{"compound": "silicon oxycarbide (amorphous, 9 at% C, 0 at% H, model formula Si42C10O64)", "system": "one NO molecule, at one cell's bottleneck, in a ring of 6 Si, 1 C and 5 O atoms, centred 1.6 Å from the nearest atom of the undisturbed glass, closest contact O to O 2.27 Å, at the transition state", "method": "r²SCAN+rVV10", "remark": "the glass is a bond-switching model; the search can miss sites where the gas takes an electron or reacts", "net AIM charge on the molecule [e]": -0.09, "ratio of the molecule's spin magnetic moment to its gas-phase value": 0.91, "molecular bond length d [Å]": 1.166, "maximum atomic displacement of the glass [Å]": 0.77, "glass deformation energy E_def [eV]": 0.90}
{"compound": "a-SiCN:H with 39 at.% H (modeled as Si36N22C28H54)", "system": "one CH4 molecule, at one cell's lowest site, centred 2.66 Å from the nearest atom of the undisturbed glass, closest contact H to H 2.36 Å, at rest", "method": "r²SCAN+rVV10", "remark": "the glass is a bond-switching model", "net AIM charge on the molecule [e]": 0.01, "maximum bond length in the molecule [Å]": 1.092, "maximum atomic displacement of the glass [Å]": 0.07, "glass deformation energy E_def [eV]": 0.01}
{"compound": "a-SiO2 after densification", "system": "one triplet O2 molecule, at one cell's bottleneck, in a ring of 10 Si and 10 O atoms, centred 1.96 Å from the nearest atom of the undisturbed glass, closest contact O to O 2.38 Å, at the transition state", "method": "r²SCAN+rVV10", "remark": "the glass is a bond-switching model; the search can miss sites where the gas takes an electron or reacts", "net AIM charge on the molecule [e]": -0.05, "ratio of the molecule's spin magnetic moment to its gas-phase value": 0.98, "molecular bond length d [Å]": 1.225, "maximum atomic displacement of the glass [Å]": 0.49, "glass deformation energy E_def [eV]": 0.44}
{"compound": "P-doped amorphous SiO2 (PSG) with eight Si atoms for every P atom (simulation cell Si32P4O74)", "system": "one HCl molecule, at one cell's lowest site, centred 2.96 Å from the nearest atom of the undisturbed glass, closest contact H to O 1.76 Å, at rest", "method": "r²SCAN+rVV10", "remark": "the glass is a bond-switching model; for the intact gas, which may also react with the glass", "net AIM charge on the molecule [e]": -0.03, "molecular bond length d [Å]": 1.323, "maximum atomic displacement of the glass [Å]": 0.69, "glass deformation energy E_def [eV]": 0.10}
{"compound": "organosilicate glass (SiCOH) with one methyl group to each Si (modelled as Si22C22O33H66)", "system": "one CO molecule, at one cell's lowest site, centred 2.43 Å from the nearest atom of the undisturbed glass, closest contact O to H 2.67 Å, at rest", "method": "r²SCAN+rVV10", "remark": "the glass is a bond-switching model", "net AIM charge on the molecule [e]": -0.01, "molecular bond length d [Å]": 1.135, "maximum atomic displacement of the glass [Å]": 0.35, "glass deformation energy E_def [eV]": 0.03}
{"compound": "Si30C10O55H30 supercell representing OSG (SiCOH) with 1 terminal methyl per 3 Si", "system": "one Cl2 molecule, at one cell's lowest site, centred 2.6 Å from the nearest atom of the undisturbed glass, closest contact Cl to H 2.91 Å, at rest", "method": "r²SCAN+rVV10", "remark": "the glass is a bond-switching model", "net AIM charge on the molecule [e]": -0.01, "molecular bond length d [Å]": 1.990, "maximum atomic displacement of the glass [Å]": 0.16, "glass deformation energy E_def [eV]": 0.01}
{"compound": "porous carbon-doped oxide (SiCOH) with a methyl-to-silicon ratio of 2:3 (Si27C18O45H54 supercell)", "system": "one H2 molecule, at one cell's lowest site, centred 2.78 Å from the nearest atom of the undisturbed glass, closest contact H to H 2.68 Å, at rest", "method": "r²SCAN+rVV10", "remark": "the glass is a bond-switching model", "net AIM charge on the molecule [e]": 0.00, "molecular bond length d [Å]": 0.745, "maximum atomic displacement of the glass [Å]": 0.09, "glass deformation energy E_def [eV]": 0.00}